hexagonal Ta5N6 [P63/mcm, no. 193] by r²SCAN, intrinsic part, bands filled at 300 K → spin Hall conductivity σ_SH from the r2SCAN meta-GGA -187 ħ/e S/cm, σ_SH (r2SCAN, spin ∥ spin current) 84 ħ/e S/cm
trigonal BiSbAs [P3m1, no. 156] by r²SCAN, intrinsic part, bands filled at 300 K → spin Hall conductivity σ_SH from the r2SCAN meta-GGA 551 ħ/e S/cm, σ_SH (r2SCAN, spin ∥ spin current) 243 ħ/e S/cm